Computed values

- Cd0.75Mg0.25SiAs2 [I-42d], random-alloy phase: HSE06 hybrid DFT theoretical gap bowing 0.13 eV
- Ca5Ga2Sb6 [Pbam]: HSE06 with spin–orbit coupling undoped Seebeck coefficient (c, 300 K) -35 μV/K
- Hf2Ir3Al [P63/mmc], iridium-193 Mössbauer spectra: r2SCAN meta-GGA quadrupole splitting (Ir) -3.97 mm/s, field gradient Vzz (Ir) -24.6 ×10²¹ V/m², field gradient's asymmetry (Ir) 0.53
- Ta6Mo3Ir [P21/m], 193Ir Mössbauer spectrum: r2SCAN meta-GGA quadrupole splitting (Ir) -1.55 mm/s, field gradient Vzz (Ir) -10.0 ×10²¹ V/m², field gradient's asymmetry (Ir) 0.09
- Na5Pr4Si4O16F [I-4], antisite oxygen on the fluorine sublattice (OF): HSE06 hybrid DFT (remark: 4f levels left out) transition level above valence band (+1/0) 1.46 eV, transition level below conduction band (+1/0) 4.78 eV, transition level above valence band (0/-1) 1.96 eV, transition level below conduction band (0/-1) 4.28 eV
- Ti3PtAl2C [Fd-3m]: r2SCAN meta-GGA field gradient Vzz (Pt) 2.55 ×10²¹ V/m², field gradient's asymmetry (Pt) 0.00
- BiGaTeO6 [P312], Ga on Te's site, in the growth that favours it most: r2SCAN with HSE06 band edges formation energy with Fermi level in mid gap 0.76 eV
- PtAs2(100) covered by TaC(100): r2SCAN+rVV10 with HSE06 band edges (remark: this method failed a lab check: a barrier's change between two metals on one substrate) hole barrier 0.19 eV
- K2TiO3 [Cmcm], titanium-site niobium (NbTi), growth conditions giving the lowest defect formation energy: r2SCAN with HSE06 band edges (remark: further charges may be stable) formation energy with Fermi level at valence band top (charge +1) -3.51 eV, formation energy with Fermi level at valence band top (charge 0) 0.65 eV
- Mg4AuIn [Pmmm]: r2SCAN meta-GGA field gradient Vzz (Au) 22.7 ×10²¹ V/m², field gradient's asymmetry (Au) 0.67, quadrupole coupling size (Au) 301 MHz, highest NQR line (Au) 161 MHz
- film of TbAs(100) on NbAs(001): r2SCAN+rVV10 (remark: the work of separation and contact potential missed their lab checks) work of separation 0.69 J/m², shortest distance across 2.97 Å, contact potential -0.46 eV
- scheelite-type YTaO4, tantalum-site tungsten (WTa): r2SCAN with HSE06 band edges transition level above valence band (+1/0) 4.24 eV, transition level below conduction band (+1/0) 1.82 eV, transition level above valence band (0/-1) 4.90 eV, transition level below conduction band (0/-1) 1.16 eV